Calculated properties

Mn2F7 in #12 | r2SCAN+U | effective mass of electrons at an angle of 2° to the normal of the ab plane: 25 m_0 | electron mass transverse to that direction: 1.5 m_0
In3PbK3I8 in #166 | r2SCAN+rVV10 | mean Bader effective charge QB of K: 0.82 e | mean Bader effective charge QB of Pb: 1.02 e | mean Bader effective charge QB of In: 0.65 e | mean Bader effective charge QB of I: -0.68 e
CrAu7 in Fm-3m | DFT-r2SCAN | elastic constant C11: 167 GPa | elastic constant C12: 136 GPa | elastic constant C44: 36.6 GPa
Mo3InMgLiO12 in #2 | DFT-r2SCAN | closest Mo–O contact distance: 1.73 Å | closest Li–O contact distance: 1.93 Å | closest Mg–O contact distance: 2.04 Å | closest In–O contact distance: 2.10 Å
BeK4P2 in #166 | r2SCAN+rVV10 | energy separation between the two highest valence bands: 0.00 eV
Ru3V2Nb in #123 | DFT-r2SCAN | mean Bader effective charge QB of Nb: 0.95 e | mean Bader effective charge QB of V: 1.15 e | mean Bader effective charge QB of Ru: -1.08 e
Sc6IrTe2 in P-62m | DFT-r2SCAN | mean Bader effective charge QB of Sc: 1.27 e | mean Bader effective charge QB of Ir: -3.77 e | mean Bader effective charge QB of Te: -1.92 e
PNF2 in #36 | DFT-HSE06 | computed band gap: 7.7 eV
Mn2Ca2O7 in #2 | r2SCAN+U | effective mass of holes normal to the (010) plane: 8.3 m_0
Mg6In5Ga in C2/m | DFT-r2SCAN | bare Drude plasma energy: 8.04 eV | minimum unscreened plasma energy over polarizations: 7.00 eV | first (lowest) plasmon energy: 11.60 eV | plasmonic quality factor −ε1/ε2 at 633 nm: 0.78 | solar absorptance of an opaque sample: 18 % | visible light transmission (VLT) through a 10 nm film: 13 %
C11H24N2O4 in #1 | DFT-HSE06 | computed band gap: 6.8 eV
GaRuNiV in #216 | DFT-r2SCAN | mean Bader effective charge QB of V: 1.11 e | mean Bader effective charge QB of Ni: -0.33 e | mean Bader effective charge QB of Ru: -1.03 e | mean Bader effective charge QB of Ga: 0.24 e
ordered Zr0.5Ti1.5Se3 in #148 | DFT-r2SCAN | resistivity–mean free path product along the worst axis: 71.0 ×10⁻¹⁶ Ω m²
BiSnAu2 in #166 | DFT-r2SCAN | plasma frequency: 8.44 eV | root mean square (RMS) electron velocity on the Fermi surface: 12.7 ×10⁵ m/s | ρλ: 9.13 ×10⁻¹⁶ Ω m² | ħω_p,min: 7.84 eV | largest principal plasma frequency: 8.72 eV | ρ × λ (best axis): 8.60 ×10⁻¹⁶ Ω m²
LiAgBr4 in C2/c | r2SCAN+rVV10 | electron effective mass along the a axis: 0.87 m_0 | me* along b: 1.5 m_0 | electron effective mass perpendicular to the ab plane: 15 m_0
Rh4Hf3Sc in #47 | DFT-r2SCAN | resistivity–mean free path product along the worst axis: 13.2 ×10⁻¹⁶ Ω m²
SnVS2 in R-3m, 119Sn Mössbauer spectrum | DFT-r2SCAN | Sn isomer shift relative to CaSnO3 or SnO2: 2.99 mm/s | electric quadrupole splitting at the tin nucleus: -0.77 mm/s | Sn-site Vzz: 9.30 ×10²¹ V/m² | tin electric field gradient (EFG) asymmetry parameter: 0.10
AuRb3F8 in #186 | DFT-r2SCAN | average volume per atom: 18 Å³ per atom
Pt3Nb12Ta in #47 | DFT-r2SCAN | bare Drude plasma energy: 2.59 eV | minimum unscreened plasma energy over polarizations: 2.18 eV | first (lowest) plasmon energy: 21.04 eV | plasmonic quality factor −ε1/ε2 at 633 nm: 0.18 | solar absorptance of an opaque sample: 33 % | visible light transmission (VLT) through a 10 nm film: 13 %
Ho5Sb3 in P63/mcm | r2SCAN+rVV10 (remark: 4f moments left out) | logarithmic volume derivative of the magnetic moment: 3.96 | bulk modulus of elasticity: 75.7 GPa
Sn2PtCa2 in #12 | DFT-r2SCAN (remark: metallic, and in good metals electrons carry most of the heat) | K/G: 1.98 | longitudinal sound velocity: 3.96 km s⁻¹ | transverse acoustic velocity: 2.17 km s⁻¹ | mean sound velocity vm: 2.42 km s⁻¹ | θD: 245 K | amorphous limit of the lattice thermal conductivity: 0.53 W m-1 K-1
Na5MnZr2F15 in Cmcm | r2SCAN+U | closest Zr–F contact distance: 2.04 Å | closest Mn–F contact distance: 2.05 Å | closest Na–F contact distance: 2.22 Å
Tl4CsCl5 in #71 | r2SCAN+rVV10 shifted to the HSE06 gap | direct absorption onset at α = 1 μm⁻¹: 3.63 eV | computed E_onset − Eg: 0.09 eV | direct absorption onset at α = 10 μm⁻¹: 4.22 eV | α_dir(589 nm): 0.00 per μm | theoretical maximum power conversion efficiency of a 0.5 μm thick solar cell from direct absorption: 0.8 %
Au3Ag4Pt in #12 | DFT-r2SCAN | g(EF): 0.31 per eV per atom